DFT results

a vertical WSTe/PtSTe heterostructure of monolayers was studied in HSE06 with r2SCAN's spin-orbit shift, where its calculated lower sheet's gap equals 1.230 eV and its calculated upper sheet's gap equals 1.649 eV.

Within HSE06 with r2SCAN's spin-orbit shift, a vertical GeI₂/HfSe₃ heterostructure of monolayers is found to have a calculated lower sheet's gap of 1.053 eV and a calculated upper sheet's gap of 2.665 eV.

a vertical HfS₂/Cu₂WS₄ heterostructure of monolayers was studied in HSE06 with r2SCAN's spin-orbit shift, where its calculated lower sheet's gap equals 2.485 eV and its calculated upper sheet's gap equals 2.007 eV.

a vertical phosphorene/In2Se3-tet heterostructure of monolayers was studied in HSE06 with r2SCAN's spin-orbit shift, where its calculated lower sheet's gap equals 1.504 eV and its calculated upper sheet's gap equals 1.554 eV.

Within HSE06 with r2SCAN's spin-orbit shift, Mo0.75W0.25Te2 on PtTe2 is found to have a calculated lower sheet's gap of 0.646 eV and a calculated upper sheet's gap of 1.328 eV.

a vertical Mo₀.₅W₀.₅Te₂/MoSeS heterostructure of monolayers was studied in HSE06 with r2SCAN's spin-orbit shift, where its calculated lower sheet's gap equals 1.938 eV and its calculated upper sheet's gap equals 1.286 eV.

Within HSE06 with r2SCAN's spin-orbit shift, In2Se3-tet on HfSe3 is found to have a calculated lower sheet's gap of 1.053 eV and a calculated upper sheet's gap of 1.504 eV.

a vertical HfNI/HfSSe heterostructure of monolayers was studied in HSE06 with r2SCAN's spin-orbit shift, where its calculated lower sheet's gap equals 1.411 eV and its calculated upper sheet's gap equals 1.367 eV.

a vertical PtSe₂/MoS₂ heterostructure of monolayers was studied in HSE06 with r2SCAN's spin-orbit shift, where its calculated lower sheet's gap equals 2.074 eV and its calculated upper sheet's gap equals 1.741 eV.

Within HSE06 with r2SCAN's spin-orbit shift, a vertical TiNBr/ZnPS₃ heterostructure of monolayers is found to have a calculated lower sheet's gap of 3.430 eV and a calculated upper sheet's gap of 1.597 eV.

Within HSE06 with r2SCAN's spin-orbit shift, a vertical MoSi₂N₄/MoSSe heterostructure of monolayers is found to have a calculated lower sheet's gap of 1.938 eV and a calculated upper sheet's gap of 2.396 eV.

a vertical PtSSe/SiH heterostructure of monolayers was studied in HSE06 with r2SCAN's spin-orbit shift, where its calculated lower sheet's gap equals 2.907 eV and its calculated upper sheet's gap equals 2.111 eV.

Within HSE06 with r2SCAN's spin-orbit shift, a vertical SiH/GaSe heterostructure of monolayers is found to have a calculated lower sheet's gap of 2.983 eV and a calculated upper sheet's gap of 2.907 eV.

a vertical ZrSSe/Mo₀.₂₅W₀.₇₅Se₂ heterostructure of monolayers was studied in HSE06 with r2SCAN's spin-orbit shift, where its calculated lower sheet's gap equals 1.741 eV and its calculated upper sheet's gap equals 1.376 eV.

a vertical WSSe/WSe₂ heterostructure of monolayers was studied in HSE06 with r2SCAN's spin-orbit shift, where its calculated lower sheet's gap equals 1.720 eV and its calculated upper sheet's gap equals 1.904 eV.

Within HSE06 with r2SCAN's spin-orbit shift, a vertical HfS₂/GaS heterostructure of monolayers is found to have a calculated lower sheet's gap of 3.297 eV and a calculated upper sheet's gap of 2.007 eV.

a vertical ZrSSe/Mo₀.₅W₀.₅Se₂ heterostructure of monolayers was studied in HSE06 with r2SCAN's spin-orbit shift, where its calculated lower sheet's gap equals 1.759 eV and its calculated upper sheet's gap equals 1.376 eV.

Within HSE06 with r2SCAN's spin-orbit shift, a vertical PtSeS/Mo₀.₇₅W₀.₂₅S₂ heterostructure of monolayers is found to have a calculated lower sheet's gap of 2.064 eV and a calculated upper sheet's gap of 2.111 eV.

Within HSE06 with r2SCAN's spin-orbit shift, GaSe on ZnPS3 is found to have a calculated lower sheet's gap of 3.430 eV and a calculated upper sheet's gap of 2.983 eV.